First-principles data

Task: estimate the r2SCAN+rVV10 result for hydroxylated wurtzite ZnO(0001) (5.6 bridging OH per nm²) with adsorbed WF6 (coverage 0.92 per nm², intact) (remark: the slab has an unscreened polarization field; a bond of the surface opens).
Answer: shortest F_ads–Zn_surf bond distance 2.04 Å, shortest W_ads–O_surf bond distance 1.76 Å, shortest hydrogen bond donated by surface O-H groups, H···F distance 1.68 Å and largest change in tungsten-fluorine bond length on adsorption 0.264 Å

Task: estimate the r2SCAN+rVV10 result for ZrO2:Y (Pca2₁, 6.25% cation-site substitution, 1.56% of O sites vacant for charge balance) ((001) film at +1% biaxial strain, one quasi-random Zr30Y2O63 cell) (remark: not checked against measurements).
Answer: lattice constant a 5.333 Å, cell parameter b 5.127 Å and c lattice parameter 5.080 Å

Task: estimate the r2SCAN on r2SCAN+rVV10 geometries result for a C atom (bonded to 3 C and La; one of 3 alike) of intact adsorbed La(iPrCp)3 on α-cristobalite SiO2(101) with 4.9 Q³ silanols/nm² (coverage 0.61 per nm²) (remark: less sure, as electrons probably drifted into a level that the hole pulls down).
Answer: Bader charge of C with the core hole (hole charge included) -1.25 e and Bader electrons gained by the adsorbate upon core-hole creation (overestimates the charge transfer) 0.06

Q: What does ωB97M-V//r2SCAN+rVV10 give for the reaction O-H* + Hf(NEtMe)4 → O-Hf(NEtMe)3* + HNEtMe (first ligand exchange) on α-Al2O3(0001), hydroxylated, 15.3 bridging OH groups/nm² (1.37 nm² cell) (remark: not checked against measurements; other bonds change too)?
A: The energy of the separated products relative to the separated reactants is -1.98 eV.

Task: estimate the ωB97X-D3(BJ) result for gaseous SiMeI3 (name: triiodo(methyl)silane).
Answer: Si–C interatomic distance 1.852 Å, r(Si-I) (center to ligand) 2.410 Å, C–Si–I interatomic angle 110 degrees and I-Si-I bond angle 109 degrees

Task: estimate the optB88-vdW//rev-vdW-DF2 result for the reaction CH3CHCH2* → CH3CCH2* + H* on Co(0001) (remark: the same calculation in rev-vdW-DF2 missed its lab check).
Answer: activation energy from the adsorbed reactant 0.60 eV and E_TS relative to the gas-phase reactant -0.46 eV

Task: estimate the PBE0-D3(BJ) result for gaseous Si(NMe2)2(OiPr)2.
Answer: Si-L bond length (L bound through N) 1.702 Å, Si-L bond length (L bound through O) 1.644 Å, q_IAO of the central Si 1.63 e and q_Bader(Si), central atom 3.21 e

Task: estimate the r2SCAN+rVV10 result for the reaction HfCl4 → HfCl3* + Cl* at a full inhibitor layer of acetic acid (bound by AcOH → C2H3O2* + ½ H2; 7.6 per nm²), less one molecule per cell, on clean Ru(0001) surface (1.57 nm² cell) (remark: not checked against measurements; the inhibitors move aside, over an unknown barrier).
Answer: E_TS relative to the separated reactants -0.55 eV, activation energy E_a referenced to the adsorbed state 0.77 eV, shift of the transition-state energy by the inhibitor, inhibited less uninhibited surface, each at its best site 2.27 eV and reaction energy with the products still adsorbed, referenced to the separated reactants -1.70 eV

Q: What does DFT-r2SCAN give for O_{i} in cubic diamond (C) (charge 0, C2 symmetry, atom: the defect's O, with 2 C as neighbours)?
A: The bond angle θ(C-O-C) is 137 degrees.

Task: estimate the DFT-r2SCAN result for an O atom (bonded to 1 In and 3 Zn; to 1 In and 2 Zn without the defect; 2.41 Å from the defect) at interstitial H (charge -1; as H on metal; nearest metals In at 1.8 Å, In at 2.0 Å, In at 2.9 Å, Zn at 3.0 Å and Zn at 3.0 Å) in amorphous phase of In-Ga-Zn-O with 1:1:2 cation stoichiometry (remark: not checked against measurements; a learned potential made the glass; usually not the lowest form at this charge; includes a lasting rearrangement of the glass; without the cell's charged background, about 0.2 eV higher per unit of positive charge; with the core hole its sign may differ).
Answer: initial-state contribution to the O 1s binding energy shift from the average over O atoms in the defect-free film -0.30 eV and initial-state ΔBE(O 1s) vs. the same atom without the defect -0.13 eV

Q: What does r2SCAN+rVV10 give for polar orthorhombic (Pca21) ZrO2 with Sn on 3.12% of the cation sites (stress-free, one quasi-random Zr31SnO64 cell)?
A: The average Born effective charge of Sn is 4.62 e, the average Born effective charge of Zr is 5.37 e and the average Born effective charge of O is -2.67 e.

Q: What does RPBE ΔSCF on r2SCAN+rVV10 geometries give for a surface Mo atom (bonded to 10 Mo, and to 2 C and O of the adsorbate; 0.3 Å above the adsorbate-free surface's top heavy atom) beside the adsorbed product of the step W(CO)5* → W(CO)4* + CO* (earlier: W(CO)6 dissociates at its bond to CO) on clean Mo(110) surface (coverage 0.89 per nm²) (remark: its lab check passed, but had no case like this; the product may have lower forms)?
A: The Mo 3d5/2 XPS peak position on a Fermi-referenced binding-energy scale calibrated with one measured line is 228.14 eV and the Mo 3d5/2 BE shift from the substrate signal is 0.24 eV.

Task: estimate the ωB97M-V//ωB97X-D3(BJ) result for the gas-phase dissociation BCl2I → BCl2 + I (remark: not checked against measurements).
Answer: BDE at 0 K 3.41 eV

Q: What does PBEsol on HSE06 geometries give for the v_{N}–Mg_{Si} complex in beta-Si3N4 (charge 0, spin 1/2, on the N site with 3 Si at a mean 1.73 Å, about Cs symmetry, nucleus: N with 3 Si at 1.69 to 1.76 Å, 1.69 Å from the atom with the most spin, mean of 2 alike) (remark: this charge is never the stable one)?
A: The ¹⁴N Fermi contact hyperfine constant is 4.18 MHz, the dipolar hyperfine coupling T of ¹⁴N (A∥ = A_iso + 2T) is 1.49 MHz, the ¹⁴N nuclear quadrupole coupling constant is -2.14 MHz and the integrated spin magnetization in the atom's Voronoi volume is 0.028 electrons.

Q: What does transition-state theory on rev-vdW-DF2//r2SCAN+rVV10 give for the reaction HfCl4 → HfCl3* + Cl* at a full inhibitor layer of 3-hexyne (bound by hexyne → C6H9* + ½ H2; 3.4 per nm²), less one molecule per cell, on clean W(110) surface (1.48 nm² cell, gas at 10 Pa) (remark: not checked against measurements; from a constrained structure, not a true saddle; the top may be a constrained point on the way into the layer; with estimated vibrations)?
A: The E_a(from adsorbed state, 250 °C) in the Arrhenius rate law is 0.25 eV, the log10 of the first-order rate constant for reaction of the adsorbed species, in s⁻¹, at 250 °C is 9.7, the log10 of the reverse rate constant in s⁻¹ at 250 °C is -0.7 and the log10 of the reaction probability per surface collision at 250 °C is -2.9.

Q: What does r2SCAN+rVV10 give for an isolated slab with 2 metal-atom layers built from bulk P42/nmc ZrO2 in the (101) orientation (indexed on a 3.6 × 3.6 × 5.2 Å cell, in-plane lattice relaxed, with areas as cut, bare) (remark: not checked against measurements; the film left that phase as it relaxed, and what it became depends on the search)?
A: The mean interplanar spacing of cation planes 1 and 2 over both film surfaces, indexed from each surface inwards is 3.064 Å.